Simulation summary

Formula & Symmetry & System & Functional & Remark & Work function [eV] \\
\hline
tetragonal BaPt4Si4 & I4/m, tetragonal & (100) facet, 12.7 Å film & r²SCAN & - & 4.20 \\
monoclinic TaNi2Te3 & P2_1/m, monoclinic & two-dimensional crystal, 2 layers & HISS & - & 4.99 \\
monoclinic Sr2PdAg & P2_1/m, monoclinic & (010) facet, 9.2 Å film & PBEsol & - & 2.77 \\
hexagonal IrZnGa & P-62m, hexagonal & (10-10) facet, 20.5 Å film & r²SCAN & - & 4.65 \\
TiTaW & P3m1 & (11-20) surface, 9.0 Å film & vdW-DF & - & 4.20 \\
orthorhombic MgRh2Si & Cmcm, orthorhombic & (001) facet, 10.5 Å film & r2SCAN+rVV10 & - & 4.05 \\
tetragonal LaRh2B2N & I4/mmm, tetragonal & (100) facet, 5.8 Å film & HSE06 & doubtful: this k-mesh is coarse for a metal & 3.64 \\
monoclinic AuSn4Sb & C2/c, monoclinic & (110) facet, 11.4 Å film & WC & - & 3.96 \\